Compound & Space group & Theory & Remark & Result \\
\hline
tetragonal ordered TiPtCuIn₀.₅Al₀.₅ & P4̄m2 & r²SCAN & metallic, and in good metals electrons carry most of the heat & Pugh's ratio B/G 3.77; longitudinal sound velocity vL 4.68 km/s; speed of sound (transverse waves) 2.07 km/s; mean sound velocity vm 2.34 km/s; Debye characteristic temperature 282 K; glass limit of κ_lat 0.81 W/(m·K) \\
Tl2Cu3CrF12 & C2/m & r2SCAN+U & - & magnetic moment on the chromium atom 1.64 μB \\
triclinic Sc₁₂Os₃Br₁₆ & P1̄ & r2SCAN+rVV10 & - & formation energy per atom -1.51 eV atom⁻¹ \\
tetragonal ScHfZnIn & P4mm & r²SCAN & - & R at λ = 450 nm 49 %; R at λ = 550 nm 50 %; R at λ = 633 nm 52 %; R at λ = 650 nm 53 % \\
orthorhombic TiRuB & Pbam & r²SCAN & - & N_3d(EF) of Ti in states/(eV·Ti atom) 0.40; N_4d(EF) of Ru in states/(eV·Ru atom) 0.28; N_2p(EF) of B in states/(eV·B atom) 0.12 \\
orthorhombic Eu₃OsO₇ & Cmcm & r²SCAN & - & saturation magnetic polarisation Js 1.42 T; Fermi-level spin polarization 80 % \\
orthorhombic Cs₃LuAs₂ & Ibam & r2SCAN+rVV10 shifted to the HSE06 gap & - & na(589 nm) 2.96; real part of the refractive index for E ∥ b at 589 nm 2.81; index of refraction along c at a wavelength of 589 nm 2.78 \\
triclinic Cs₂Li₂CoO₄ & P1̄ & r2SCAN+U & - & theoretical E_gap 1.95 eV \\